formula, space group, functional, remark, result
MnFe₃O₅, No. 63, r2SCAN, -, ⟨μ_spin(Mn)⟩ apportioned from the total spin moment 4.59 Bohr magnetons
Ti₃Pd₅, No. 123, r2SCAN, -, real relative permittivity (n² − k²) at 633 nm 13; imaginary relative permittivity (2nk) at 633 nm 18
C₂₂H₁₅Cl₂O₆P, No. 1, r2SCAN+rVV10, -, compression modulus 12 GPa
CsTlGeBr₄, No. 107, HSE06, -, theoretical minimum direct band gap 1.64 eV; theoretical SOC-corrected band gap 1.57 eV; theoretical lowest direct energy gap with spin–orbit effects 1.57 eV
AgTiS₂, No. 166, r2SCAN, -, imaginary dielectric function ε_2 (interband only) at 3 eV 4.3; imaginary dielectric function ε_2 (interband only) at 5 eV 8.3
CuCoZrS₄, No. 74, r2SCAN, -, centre of gravity of the occupied S 3p states with respect to the top of the valence band -3.66 eV
RbZnAuSe₂, No. 67, r2SCAN+SOC, -, r2SCAN band gap with spin-orbit coupling 1.86 eV
Rh3Zn2Ge2, R-3m, r2SCAN, -, electric field gradient V_zz at Zn -3.83 ×10²¹ V/m²; EFG asymmetry (Zn) 0.00; abs(C_Q) for Zn 11.3 MHz; position of the highest-frequency peak in the zinc NQR spectrum 3.39 MHz; electric field gradient V_zz at Ge 11.2 ×10²¹ V/m²; EFG asymmetry (Ge) 0.00
Cs₂AuF₆, No. 12, r2SCAN, -, n(Cs 5p) per atom summed over filled states 6.0; centre of gravity of the occupied Cs 5p states with respect to the top of the valence band -5.80 eV; n(Au 5d) per atom summed over filled states 8.3; centre of gravity of the occupied Au 5d states with respect to the top of the valence band -4.83 eV; n(F 2p) per atom summed over filled states 5.6; centre of gravity of the occupied F 2p states with respect to the top of the valence band -3.16 eV
Zr₂Ni₄AlSb, No. 164, r2SCAN, "metallic, and in good metals electrons carry most of the heat", bulk modulus divided by modulus of rigidity 2.12; longitudinal sound velocity v_L 5.80 km/s; transverse acoustic velocity 3.12 km/s; average sound velocity 3.49 km/s; Debye characteristic temperature 419 K; minimum phonon thermal conductivity 1.1 W/m-K
SrNi₂Zn, No. 160, r2SCAN, -, λ at the reflectance dip 610 nm; reflectance at the dip 48 %
AgHgI₂, No. 2, r2SCAN+rVV10, -, electron effective mass along a direction 20° from [110] 0.34 m0; electron effective mass along a direction 27° from [11̄1] 2.1 m0; electron effective mass along a direction 12° from [11̄1̄] 3.8 m0
ScZr₂Rh, No. 99, r2SCAN, -, E_form -0.46 eV atom⁻¹
SrCuGa₃, No. 107, r2SCAN, -, electric field gradient V_zz at Sr 3.24 ×10²¹ V/m²; EFG asymmetry (Sr) 0.00; abs(C_Q) for Sr 23.9 MHz; position of the highest-frequency peak in the strontium NQR spectrum 3.98 MHz; electric field gradient V_zz at Cu -1.18 ×10²¹ V/m²; EFG asymmetry (Cu) 0.00
Y₂ZnGe, No. 11, r2SCAN, -, E_form -0.72 eV atom⁻¹
MnC₄N₆, No. 136, r2SCAN, -, average spin moment per Mn atom including induced moments 5 Bohr magnetons
Sr4AgIn, P21/m, r2SCAN, -, mean Bader charge on strontium atoms 1.14 e; mean Bader charge on silver atoms -1.96 e; mean Bader charge on indium atoms -2.59 e
CrSe2, P-3m1, r2SCAN+rVV10, -, imaginary dielectric function ε_2 (interband only) at 0.5 eV 18; imaginary dielectric function ε_2 (interband only) at 0.75 eV 11; imaginary dielectric function ε_2 (interband only) at 1 eV 14; imaginary dielectric function ε_2 (interband only) at 1.25 eV 16; imaginary dielectric function ε_2 (interband only) at 1.5 eV 8.0; imaginary dielectric function ε_2 (interband only) at 2 eV 6.6
RaZnH₄, No. 62, HSE06, -, theoretical minimum direct band gap 4.26 eV; theoretical SOC-corrected band gap 4.21 eV; theoretical lowest direct energy gap with spin–orbit effects 4.25 eV
V4Si2C, Pbam, r2SCAN, "metallic, and in good metals electrons carry most of the heat", bulk modulus divided by modulus of rigidity 1.66; longitudinal sound velocity v_L 8.41 km/s; transverse acoustic velocity 4.86 km/s; average sound velocity 5.40 km/s; Debye characteristic temperature 698 K; minimum phonon thermal conductivity 1.9 W/m-K
K4BeP2, R-3m, r2SCAN+rVV10, -, effective mass of holes in the a–b plane 3.3 m0; hole effective mass along c 21 m0
Cs₂TcBr₄Cl₂, No. 12, r2SCAN+rVV10, -, theoretical band gap 1.95 eV
CaNi₄O₈, No. 166, HSE06, -, largest magnitude of the magnetisation integrated over one Ni-centred atomic sphere 1.71 Bohr magnetons
NaSn₂Cl₅, No. 58, r2SCAN+rVV10 shifted to the HSE06 gap, -, a-axis refractive index at 589 nm 2.08; refractive index n_b at 589 nm 2.14; n_c(589 nm) 2.18
Ni₃In, No. 221, r2SCAN, -, imaginary dielectric function ε_2 (interband only) at 0.5 eV 45; imaginary dielectric function ε_2 (interband only) at 0.75 eV 85; imaginary dielectric function ε_2 (interband only) at 1 eV 61; imaginary dielectric function ε_2 (interband only) at 1.25 eV 49; imaginary dielectric function ε_2 (interband only) at 1.5 eV 30; imaginary dielectric function ε_2 (interband only) at 2 eV 18
C₂₄H₃₂N₂O₄, No. 2, r2SCAN+SOC, -, r2SCAN band gap with spin-orbit coupling 1.10 eV
Sc6RhSn2, P-62m, r2SCAN, -, ρλ figure of merit along the worst transport axis 63.3 ×10⁻¹⁶ Ω m²; degree of spin polarization of the current 15 %
NiNpMoO₆, No. 163, r2SCAN+U, -, energy above the hull (EAH) 125 meV atom⁻¹; mass per unit volume 7.74 g/cm³; formation energy per atom including spin-orbit coupling -2.329 eV atom⁻¹
spinel ZnSc₂S₄, -, r2SCAN, -, elastic shear modulus 37.1 GPa; tensile modulus 96.8 GPa; transverse contraction ratio 0.30; mass per unit volume 3.26 g/cm³; modulus of hydrostatic compression 82.3 GPa; universal elastic anisotropy index 0.28
Rb2CuClF3, Aea2, r2SCAN+SOC, -, m_orb(Cu) for M ∥ c 0.035 Bohr magnetons; m_orb(Cu) for M ∥ b 0.055 Bohr magnetons
EuIr₂Ge₂, No. 139, r2SCAN, -, elastic shear modulus 80.1 GPa; tensile modulus 198 GPa; transverse contraction ratio 0.24; mass per unit volume 12.3 g/cm³; modulus of hydrostatic compression 122 GPa; universal elastic anisotropy index 0.20
EuGe₂I₆, No. 12, r2SCAN+rVV10 shifted to the HSE06 gap, -, static refractive index n(0) 2.28; high-frequency relative permittivity 5.21; index of refraction n for 589 nm light 2.40; birefringence in the long-wavelength limit 0.107; 589 nm birefringence 0.150; absorption threshold for vertical transitions at α = 1 μm⁻¹ 2.69 eV